DFT results

| Formula | System | Theory | Remark | Result |
|---|---|---|---|---|
| amorphous indium zinc oxide with an atomic In:Zn ratio of 1:3 | Zn atom (with a share of the trapped electrons; neighbours O at 2.01, 2.05, 2.06 and 2.29 Å; nearest metal Zn at 2.63 Å; 1.67 Å from the defect) at an O vacancy with one H 2.5 Å away (charge -1; as H on metal; the missing O was bonded to 1 In and 3 Zn; the metals nearest to the vacant site are Zn at 1.5 Å, Zn at 1.7 Å, In at 2.1 Å, Zn at 2.1 Å and Zn at 3.1 Å) | HSE06 on r2SCAN geometries | such values missed their lab check; a learned potential made the glass; it may ionize in a larger cell; metals trap two of the electrons, and in HSE06 such forms are almost never as stable as charge +1 | ⁶⁷Zn quadrupolar coupling constant C_Q -21.8 MHz; quadrupolar asymmetry parameter η$_{Q}$ 0.56 |
| reaction Ir(CH2CHCHCH2)Cp(g) + 31/10 N2H4(g) → Ir(s) + 31/5 HCN(g) + 3 H2(g) + 14/5 CH4(g) | - | ωB97M(2) with measured sublimation enthalpies | the same calculation in ωB97M-V missed its lab check | Δ$_{r}$H(298 K) 1.31 eV |
| Zn_6 cluster on H-terminated 4H-SiC(0001) (one H per top-layer Si atom) | lowest total energy among the structures sampled, no cluster-surface reaction | r2SCAN+rVV10 | this method missed its lab check; a larger cell may hold a lower, longer shape | cluster binding energy per atom vs. separated adatoms on the surface (positive = bound) 0.38 eV; adatom detachment energy (one atom, final state an isolated adatom) 0.51 eV; formation energy per atom with respect to bulk metal 1.22 eV; E$_{b}$ = (E$_{slab}$ + n E$_{atom}$ − E$_{cluster}$/slab)/n 0.47 eV; energy to split into supported clusters of 4 and 2 atoms 0.74 eV; energy to split into supported clusters of 3 and 3 atoms 1.00 eV |
| amorphous Ga-Zn oxide (Ga:Zn = 1:2) | Zn atom (bonded to 3 O and 1 H; to 4 O without the defect; 1.90 Å from the defect) at an O vacancy holding one H (charge -1; as H on metal; the missing O was bonded to 1 Ga and 3 Zn; nearest metals Zn at 1.8 Å, Zn at 1.9 Å, Ga at 2.3 Å, Zn at 2.4 Å and Zn at 3.3 Å) | r2SCAN | such values missed their lab check; a learned potential made the glass; metals trap two of the electrons, and in HSE06 such forms are almost never as stable as charge +1; includes a lasting rearrangement of the glass | ⁶⁷Zn quadrupolar coupling constant C_Q 31.9 MHz; quadrupolar asymmetry parameter η$_{Q}$ 0.49 |
| α-cristobalite SiO2(101) with 4.9 single silanols per nm² | those unreacted O-H bonds that were held in place (4 per cell) around the step O-HfI3* + H2O → O-HfI2(OH)* + HI (earlier: HfI4 binds at O-H and loses I as HI), 1.6 nm² cell | finite-field PBEsol | not checked against measurements; each bond is taken as a local mode | total infrared stretching intensity before the reaction step, polarised perpendicular to the surface 180 km/mol |
| polar orthorhombic (Pca21) HfO2 with Sc on 12.5% of the cation sites and W on 6.25% of the cation sites | stress-free, one quasi-random Hf26Sc4W2O64 cell, single domain, axis 1 the long one and 3 along the polarization as counted from fluorite | LDA | not checked against measurements | C$_{44}$ 91 GPa; C$_{55}$ 92 GPa; C$_{66}$ 131 GPa |
| a shorted capacitor of wurtzite Al0.67Sc0.33N (0001) between Ir(111) electrodes | 8 cation planes thick, ordered alloy with zigzag chains of the rarer cation, fcc Ir strained to fit the film, abrupt single-domain model, polarized from bottom to top, with one N vacancy in the outermost layer at the bottom interface, one per 55 Å², neutral cell | LDA on r2SCAN+rVV10 geometries | not checked against measurements | uncorrected E$_{vac}$ relative to N$_{2}$ at 0 K 1.91 eV |
| MoOF$_{4}$ + SiHCl$_{3}$ → MoO(SiCl$_{3}$)F$_{3}$ + HF (silylation, gas phase) | - | ωB97M-V//ωB97X-D3(BJ) (ωB97X-V for some structures) | - | transmission coefficient κ (Eckart tunneling, highest TS, 100 °C) 3.2; transmission coefficient κ (Eckart tunneling, highest TS, 200 °C) 2; transmission coefficient κ (Eckart tunneling, highest TS, 300 °C) 1.6; transmission coefficient κ (Eckart tunneling, highest TS, 400 °C) 1.4 |
| zircon-type ZrSiO$_{4}$ | substitutional Al impurity at the Si site adjacent to a substitutional N impurity at the O site, charge +3, spin 1/2, about C1 symmetry, nucleus: N with 1 O at 1.16 Å, part of the defect and with the most spin | HSE06 | - | smallest-magnitude principal value of the ¹⁴N hyperfine tensor -19.5 MHz; nitrogen-14 hyperfine interaction tensor eigenvalue with the middle absolute value -23.9 MHz; largest-magnitude principal value of the ¹⁴N hyperfine tensor 104 MHz; core-polarization contribution to the ¹⁴N isotropic hyperfine coupling constant -42.7 MHz |
| the aqueous reaction HF + HfF3(NH2) → NH3 + HfF4 | undissociated molecules at 1 mol/L in pure water, no explicit solvent | r2SCAN-D4/SMD//B3LYP-D4 | checked against only a few measurements; the continuum hydrates HF too weakly | Gibbs free energy of reaction at 25 °C -117.9 kJ mol⁻¹ |
| interstitial O in a-InGaZnO$_{4}$ at a reduced density of 4.75 g/cm³ | averaged across sites | DD-PBE0 | a learned potential made the glass; not checked against measurements; a lower hop is often missed | lowest single-hop barrier (charge -2, the spare oxide ion moves on) 0.75 eV |
| anatase TiO$_{2}$(001) hydroxylated to 4.7 terminal OH groups/nm² | F atom (bonded to Ti of the surface; one of 2 alike) of reacted F2 (split into 2 × F (on Ti)), adsorption density 0.78 nm⁻² | PBEsol ΔSCF on r2SCAN+rVV10 geometries | not checked against measurements; the real surface's full reconstruction is left out; other products may be lower | F 1s binding energy shift relative to F bonded to F in gas-phase F$_{2}$ -7.21 eV |